Simulation summary

crystal; space group; system; functional; remark; result
Ba₂LaSbO₆; R3̄; (011̄2) slab; band alignment (HSE06, as a correction to r2SCAN); -; "barrier height for electron injection from InP (HSE06) 4.72 eV; HSE06 VBO for holes coming from InP -0.14 eV; HSE06 limiting barrier height from InP at the most stable surface -0.14 eV"
CaTa2O6; Pnma; (201) surface, against: InP; band alignment (HSE06, as a correction to r2SCAN); -; "barrier height for electron injection from InP (HSE06) 1.80 eV; HSE06 VBO for holes coming from InP 1.96 eV; HSE06 limiting barrier height from InP at the most stable surface 1.80 eV"
Bi4Ta2O11; P-1; (001) surface; band alignment (HSE06, as a correction to r2SCAN); about 1.2 eV more on a face of like energy; barrier height for electron injection from InP (HSE06) 0.81 eV